Within PBE+D3(BJ), a 2D sheet of Sb4Se3Te3 (Pm) (1 layer) is found to have a cleaving energy of 0.43 J/m^2.
Within PBE+D3(BJ), a sheet of tetragonal AgI (P4/nmm) (1 layer) is found to have a cleaving energy of 0.31 J/m^2.
Within LDA, a sheet of CuScAsCl (R3m) (2 layers) (remark: doubtful) is found to have a cleaving energy of 0.22 J/m^2.
A 2D sheet of Bi2Te3 (R-3m) (1 layer) was studied in PET-OMAD-S+D3(BJ) (machine-learned potential), where its cleaving energy equals 0.71 J/m^2.
Within SevenNet-0+D3(BJ) (machine-learned potential), a 2D sheet of BiSbSeTe2 (R3m) (3 layers) is found to have a cleaving energy of 0.47 J/m^2.
Within MACE-MPA-0+D3(BJ) (machine-learned potential), a 2D sheet of In6Se5S (Cm) (2 layers) is found to have a cleaving energy of 0.29 J/m^2.
Within PET-OMAD-S+D3(BJ) (machine-learned potential), a 2D sheet of AsPTe3 (C2/m) (1 layer) is found to have a cleaving energy of 0.90 J/m^2.
Within PBE+D3(BJ), a sheet of Hf3S4Se2 (C2/m) (1 layer) is found to have a cleaving energy of 0.40 J/m^2.